DFT results

When Sn_2 on Ru(0001) with 1 ML of H in fcc hollows (lowest in energy among the heaped or upright isomers) is calculated with r²SCAN+rVV10 (remark: the heaped form may be barely stable, or a saddle), the shortest Sn-Sn internuclear distance in the cluster is 2.75 angstrom, the minimum distance to surface H atoms is 2.18 angstrom, the overall charge state of the cluster from Bader charge analysis is 0.56 e, the sum of the Hirshfeld spin moments of the cluster atoms is 1.4 Bohr magnetons and the cluster–substrate binding energy excluding the relaxation of the detached cluster (positive = bound) is 2.18 eV.
We ran r²SCAN+rVV10 on Sn4/Ag(111) (lowest-energy structure lying parallel to the surface) and found that its shortest Sn-Sn internuclear distance in the cluster is 2.99 angstrom, its minimum distance to surface Ag atoms is 2.84 angstrom, its overall charge state of the cluster from Bader charge analysis is 0.60 e, its sum of the Hirshfeld spin moments of the cluster atoms is 0.0 Bohr magnetons and its cluster–substrate binding energy excluding the relaxation of the detached cluster (positive = bound) is 5.60 eV.